Calculated properties

formula  symmetry  case  method  remark  result
wurtzite gallium nitride  P6_3mc, #186  Mn-on-Ga substitution (MnGa), charge -1, spin 5/2, about C3v symmetry, nucleus: N with 3 Ga at 1.90 to 1.91 Å and 1 Mn at 2.07 Å, 2.07 Å from the atom with the most spin, mean of 3 alike  DD-PBE0 on HSE06 geometries  -  isotropic hyperfine parameter A_iso of ¹⁴N 1.14 MHz; b(¹⁴N) in A∥ = a + 2b 0.34 MHz; CQ(¹⁴N) -1.52 MHz; ∫(ρ↑ − ρ↓) dV over the atom's Voronoi cell 0.069 electrons
monoclinic ZrO2  P21/c  N on O's site next to a vacancy of O, charge 0, spin 1/2, on the O site with 4 Zr at a mean 2.21 Å and the O site with 3 Zr at a mean 2.09 Å, about C1 symmetry, nucleus: N with 4 Zr at 2.09 to 2.24 Å, part of the defect, 4.41 Å from the atom with the most spin  HSE06 hybrid DFT  -  isotropic hyperfine parameter A_iso of ¹⁴N 0.86 MHz; b(¹⁴N) in A∥ = a + 2b 1.51 MHz; CQ(¹⁴N) -0.62 MHz; EFG asymmetry parameter η 0.88; ∫(ρ↑ − ρ↓) dV over the atom's Voronoi cell 0.052 electrons; Np↑ − Np↓ in the atom's PAW sphere 0.009 electrons
orthorhombic Si2N2O (disilicon dinitride oxide)  Cmc2_1, #36  Cu-on-Si substitution (CuSi), charge -2, spin 1/2, about C1 symmetry, nucleus: N with 2 Si at 1.65 Å and 1 Cu at 1.96 Å, 1.96 Å from the atom with the most spin  PBEsol on HSE06 geometries  -  isotropic hyperfine parameter A_iso of ¹⁴N 26.0 MHz; b(¹⁴N) in A∥ = a + 2b 4.77 MHz; CQ(¹⁴N) -1.71 MHz; ∫(ρ↑ − ρ↓) dV over the atom's Voronoi cell 0.097 electrons
beta-Si3N4  P63/m  C on N's site next to a vacancy of N, charge +1, spin 1/2, on the N site with 3 Si at a mean 1.74 Å and the N site with 3 Si at a mean 1.74 Å, about C1 symmetry, nucleus: N with 3 Si at 1.73 to 1.75 Å, 3.09 Å from the atom with the most spin  r2SCAN on HSE06 geometries  this charge is never the stable one; in a test radical the isotropic part was over 25% off the all-electron value  isotropic hyperfine parameter A_iso of ¹⁴N 3.57 MHz; b(¹⁴N) in A∥ = a + 2b 1.59 MHz
monoclinic HfO2  P21/c  N on O's site next to a vacancy of O, charge 0, spin 1/2, on the O site with 4 Hf at a mean 2.20 Å and the O site with 3 Hf at a mean 2.08 Å, about C1 symmetry, nucleus: N with 4 Hf at 2.08 to 2.20 Å, part of the defect, 4.38 Å from the atom with the most spin  r2SCAN on HSE06 geometries  in a test radical the isotropic part was over 25% off the all-electron value  isotropic hyperfine parameter A_iso of ¹⁴N 5.45 MHz; b(¹⁴N) in A∥ = a + 2b 1.95 MHz
h-boron nitride  P6_3/mmc, #194  B monovacancy paired with interstitial H (V(B)–H(i)), at the measured lattice, charge 0, spin 1, about C2v symmetry, nucleus: N with 3 B at 1.44 to 1.45 Å, 2.36 Å from the atom with the most spin, mean of 2 alike, the higher in isotropic coupling's size of 2 such  r2SCAN on HSE06 geometries  in a test radical the isotropic part was over 25% off the all-electron value  isotropic hyperfine parameter A_iso of ¹⁴N 7.51 MHz; b(¹⁴N) in A∥ = a + 2b 1.67 MHz
tetragonal rutile tin dioxide  -  N-on-O substitution (NO), charge 0, spin 1/2, about C2v symmetry, nucleus: N with 3 Sn at 2.10 to 2.11 Å, part of the defect and with the most spin  DD-PBE0 on HSE06 geometries  -  isotropic hyperfine parameter A_iso of ¹⁴N 30.8 MHz; b(¹⁴N) in A∥ = a + 2b 41.5 MHz; CQ(¹⁴N) 4.35 MHz; ∫(ρ↑ − ρ↓) dV over the atom's Voronoi cell 0.938 electrons
wurtzite AlN  P63mc  interstitial N, charge -2, spin 1/2, about Cs symmetry, nucleus: N with 4 Al at 1.82 to 1.97 Å, 2.46 Å from the atom with the most spin  HSE06 hybrid DFT  this charge is never the stable one  isotropic hyperfine parameter A_iso of ¹⁴N 16.7 MHz; b(¹⁴N) in A∥ = a + 2b 2.96 MHz; CQ(¹⁴N) -0.74 MHz; EFG asymmetry parameter η 0.85; ∫(ρ↑ − ρ↓) dV over the atom's Voronoi cell 0.058 electrons; l = 0 projected spin population in the atom's PAW sphere 0.006 electrons
α-quartz SiO2  P3221  N on O's site next to interstitial Cu, charge -1, spin 1/2, about C1 symmetry, nucleus: N with 2 Si at 1.64 Å and 1 Cu at 1.90 Å, part of the defect, 1.9 Å from the atom with the most spin  PBEsol on HSE06 geometries  this charge is never the stable one  isotropic hyperfine parameter A_iso of ¹⁴N 16.0 MHz; b(¹⁴N) in A∥ = a + 2b 2.08 MHz; CQ(¹⁴N) -1.45 MHz; ∫(ρ↑ − ρ↓) dV over the atom's Voronoi cell 0.041 electrons
3C-SiC  F-43m  interstitial N, 3C polytype, charge 0, spin 1/2, about C2v symmetry, nucleus: N with 1 C at 1.38 Å and 2 Si at 1.70 Å, part of the defect, 1.38 Å from the atom with the most spin  DD-PBE0 on HSE06 geometries  -  isotropic hyperfine parameter A_iso of ¹⁴N -2.48 MHz; b(¹⁴N) in A∥ = a + 2b 4.32 MHz; CQ(¹⁴N) -4.28 MHz; ∫(ρ↑ − ρ↓) dV over the atom's Voronoi cell 0.069 electrons
bixbyite indium oxide  Ia-3, #206  interstitial N (N(i)), charge 0, spin 1/2, about C1 symmetry, nucleus: N with 1 O at 1.34 Å and 3 In at 2.13 to 2.40 Å, part of the defect and with the most spin  r2SCAN on HSE06 geometries  in a test radical the isotropic part was over 25% off the all-electron value  isotropic hyperfine parameter A_iso of ¹⁴N 34.7 MHz; b(¹⁴N) in A∥ = a + 2b 28.5 MHz